Formula	Case	Functional	Remark	Energy of the transition state less that on the clean surface, both relative to the gas [eV]
H2O* + Br* → HBr* + OH* on Mo(321) predosed to 6.3 Br per nm²	simulation cell of 1.11 nm² in the surface plane	RPBE//rev-vdW-DF2	the saddle has no imaginary mode on a rigid slab; the saddle is mainly another motion than the bond's breaking; it binds differently on the clean surface	1.26
splitting of adsorbed SiHCl3 into adsorbed SiHCl2 and one chlorine adatom on Si-terminated TaSi2(10-12) with silicon predeposited at an areal density of 11.8 atoms/nm²	simulation cell of 1.53 nm² in the surface plane	r2SCAN+rVV10//rev-vdW-DF2	the same calculation in rev-vdW-DF2 missed its lab check on clean surfaces' barriers; the clean surface's value is doubtful	0.06
reaction IrF6* → IrF5* + F* on Si-terminated IrSi(011) (axes b < a < c) precovered with 3.8 N(CH3)2 per nm²	simulation cell of 1.57 nm² in the surface plane	r2SCAN+rVV10//rev-vdW-DF2	the same calculation in rev-vdW-DF2 missed its lab check on clean surfaces' barriers; the layer rearranges into a higher form than its reference, and a lower one may exist; the clean surface's value is doubtful	-0.15
the reaction Ir(EtCp)(chd)* + O* → Ir(cyclo[CH2CHCHCHCHCH])(EtCp)* + OH* on Ir(111) precovered with 5.0 O per nm²	1.61 nm² cell, chd: 1,3-cyclohexadiene	r2SCAN+rVV10//rev-vdW-DF2	the same calculation in rev-vdW-DF2 missed its lab check on clean surfaces' barriers; the clean surface's cell may differ in width	0.12
surface step Rh(acac)3* → Rh(acac)2* + acac* on a slab of Rh(111) carrying 3.8 preadsorbed CO per nm²	1.57 nm² cell, acac: acetylacetonate	rev-vdW-DF2	this method missed its lab check on clean surfaces' barriers; DFT didn't follow the whole path; the clean surface's value is doubtful	-0.12
the reaction Si3H8* + Cl* → SiH3SiH2SiH2* + HCl* on Si-terminated Mo3Si(110) precovered with 8.9 Cl per nm²	1.35 nm² cell	r2SCAN+rVV10//rev-vdW-DF2	the same calculation in rev-vdW-DF2 missed its lab check on clean surfaces' barriers; the barrier may be too high, as the path starts above the reactants' lowest state; the layer rearranges into a higher form than its reference, and a lower one may exist; it binds differently on the clean surface	5.41
surface step AlH(CH3)2(ads) → AlH(CH3)(ads) + CH3(ads) on Al/Ni-terminated NiAl(110) with a preadsorbed acac coverage of 2.4 nm⁻²	1.64 nm² cell, acac: acetylacetonate	optB88-vdW//rev-vdW-DF2	the same calculation in rev-vdW-DF2 missed its lab check on clean surfaces' barriers; the clean surface's cell may differ in width	0.09
reaction SiH3CH3* → SiH2CH3* + H* on Si-terminated C54-TiSi2(111) precovered with 3.9 (Cp) per nm²	simulation cell of 1.82 nm² in the surface plane	rev-vdW-DF2	this method missed its lab check on clean surfaces' barriers; the layer has a lower arrangement that the search missed; it binds differently on the clean surface; the clean surface's cell may differ in width; the clean surface's value is doubtful	0.92
reaction Ru(Me-amd)2(CO)2* → Ru(Me-amd)2(CO)* + CO* on Ru(0001) precovered with 5.7 NH per nm²	1.59 nm² cell, Me-amd: N,N'-dimethylacetamidinate	RPBE//rev-vdW-DF2	the clean surface was searched harder than the layer; it binds differently on the clean surface	1.62
the reaction SiH3N(CH3)2* → SiH2N(CH3)2* + H* on Ni/Si-terminated NiSi(111) precovered with 0.6 iPr-dad per nm²	1.54 nm² cell, iPr-dad: 1,4-diisopropyl-1,4-diazabutadiene	RPBE//rev-vdW-DF2	the clean surface's value is doubtful; the clean surface's cell may differ in width; it binds differently on the clean surface	0.11
reaction cyclo[C(CHCH2)CHCHCHCH]* → cyclo[C(CCH2)CHCHCHCH]* + H* on Ru/Si-terminated CsCl-type RuSi(110) precovered with 14.4 Si per nm²	simulation cell of 0.97 nm² in the surface plane	rev-vdW-DF2	this method missed its lab check on clean surfaces' barriers; the barrier may be too high, as the path starts above the reactants' lowest state; the surface itself rearranges; the layer rearranges into a higher form than its reference, and a lower one may exist	0.62
scission of Si3H8* into SiH3SiH2* and SiH3* on Si-terminated MoSi2 (112) in its tetragonal form, precovered with 9.7 CO per nm²	simulation cell of 1.24 nm² in the surface plane	r2SCAN+rVV10//rev-vdW-DF2	the same calculation in rev-vdW-DF2 missed its lab check on clean surfaces' barriers; the layer has a lower arrangement that the search missed; the surface itself rearranges; counts from the reactant's rearranged layer; may include a further rebuilding of the surface; only an estimate, as no saddle converged; it binds differently on the clean surface	2.43
reaction H2* → 2 H* on Si-terminated PtSi(011) (axes b < a < c) precovered with 11.4 F per nm²	simulation cell of 1.58 nm² in the surface plane	optB88-vdW//rev-vdW-DF2	the same calculation in rev-vdW-DF2 missed its lab check on clean surfaces' barriers; the layer has a lower arrangement that the search missed; the surface itself rearranges; counts from the reactant's rearranged layer; the search may have missed a lower arrangement of the layer; may include a further rebuilding of the surface; the layer is metastable; the clean surface was searched harder than the layer	1.04
the reaction ScBr3* → ScBr2* + Br* on Al/Sc-terminated Al3Sc(111) precovered with 8.6 CH3 per nm²	1.16 nm² cell	r2SCAN+rVV10//rev-vdW-DF2	the same calculation in rev-vdW-DF2 missed its lab check on clean surfaces' barriers; the barrier may be too high, as the path starts above the reactants' lowest state; the saddle has no imaginary mode on a rigid slab; it binds differently on the clean surface	2.68
WO2Cl* → WO2* + Cl* on O-precovered, Si-terminated tetragonal WSi2(112) (12.9 O/nm²)	simulation cell of 1.24 nm² in the surface plane	RPBE//rev-vdW-DF2	the saddle has no imaginary mode on a rigid slab; the surface itself rearranges; the layer rearranges into a higher form than its reference, and a lower one may exist; may include a further rebuilding of the surface	1.92
Co(CH2CHCH2)(CO)3* dissociation into Co(CH2CHCH)(CO)3* and H* on Si-terminated CoSi2(111) with 8.1 preadsorbed Cl atoms per nm²	simulation cell of 1.49 nm² in the surface plane	rev-vdW-DF2	this method missed its lab check on clean surfaces' barriers; the barrier may be too high, as the path starts above the reactants' lowest state; the layer rearranges into a higher form than its reference, and a lower one may exist; it binds differently on the clean surface	2.17